r2SCAN gives V<sub>2</sub>Mo<sub>3</sub> [R-3m, No. 166] a resistivity–mean free path product along the worst axis of 10.9 ×10⁻¹⁶ Ω m².

r²SCAN+rVV10 predicts that Y5RhTe4 [I4/mmm] has an interband contribution to ε<sub>2</sub> at 3 eV of 11 and an interband contribution to ε<sub>2</sub> at 5 eV of 8.7.

r2SCAN predicts that Pd<sub>4</sub>Pt<sub>5</sub>Zn [P4/mmm, No. 123] has a ⟨V<sub>Bader</sub>⟩(Pd) of 14.0 Å3, a ⟨V<sub>Bader</sub>⟩(Pt) of 16.6 Å3 and a ⟨V<sub>Bader</sub>⟩(Zn) of 9.8 Å3.

r2SCAN predicts that LaPd<sub>6</sub>B [R-3m, No. 166] has a width of the energy range where the principal components of Re ε differ in sign of 0.00 eV and an interband ε<sub>2</sub> averaged over 800–2500 nm of 27.

r²SCAN+rVV10 gives Cs<sub>3</sub>Rb<sub>2</sub>NaAs<sub>2</sub> [P3m1, No. 156] an in-plane (ab) hole effective mass of 2.6 m_0 and a m*<sub>h</sub>,∥c of 7.2 m_0.

r2SCAN predicts that Ta4Nb2Ga3C3 [C2/c] has a ⟨V<sub>Bader</sub>⟩(Ta) of 13.8 Å3, a ⟨V<sub>Bader</sub>⟩(Nb) of 13.5 Å3, a ⟨V<sub>Bader</sub>⟩(Ga) of 18.7 Å3 and a ⟨V<sub>Bader</sub>⟩(C) of 11.0 Å3.

r²SCAN+rVV10 gives Ba<sub>6</sub>Bi<sub>3</sub>Sb [P2<sub>1</sub>/c, No. 14] an effective mass of electrons at an angle of 13° to the normal of the ab plane of 0.19 m_0, an electron effective mass in a direction tilted 13 degrees from the a axis of 0.21 m_0 and an electron effective mass m<sub>e</sub>* along the b direction of 0.23 m_0.

r²SCAN+rVV10 predicts that C<sub>20</sub>H<sub>14</sub>F<sub>2</sub>N<sub>2</sub> [P2<sub>1</sub>/c, No. 14] has a number of electrons in occupied 2p states per F atom of 5.2 and a normalized first moment of the occupied F 2p projected density of states about the VBM of -6.66 eV.

r2SCAN gives Ca<sub>5</sub>MgIn<sub>4</sub> [P4/mmm, No. 123] a number of electrons in occupied 5s states per In atom of 1.6, an occupied In 5s band center relative to the Fermi level of -5.28 eV, a number of electrons in occupied 5p states per In atom of 2.8 and an occupied In 5p band center relative to the Fermi level of -1.54 eV.

r2SCAN gives HgCd<sub>2</sub>O<sub>3</sub> [Imm2, No. 44] a ΔH<sub>f</sub> of -0.85 eV atom⁻¹.

r2SCAN gives Sr<sub>2</sub>AlTaO<sub>6</sub> (strontium aluminum tantalate) [P4/mmm, No. 123] an electron density-of-states effective mass of 1.4 m_0, a conduction band effective density of states N<sub>c</sub> at 300 K of 3.9e+19 cm^-3, a splitting between the lowest and second-lowest conduction bands of 1.54 eV, an effective hole mass of 1.4 m_0, a hole DOS mass m<sub>dh</sub> of 2.9 m_0 and a VB effective density of states at 300 K of 1.2e+20 cm^-3.

r2SCAN gives PbAm<sub>2</sub>O<sub>2</sub> [I4/mmm, No. 139] a CIELAB lightness L* of 74, a CIELAB red-green coordinate a* of 0.00, a colour coordinate b* of 33 and a CIELAB chroma of 33.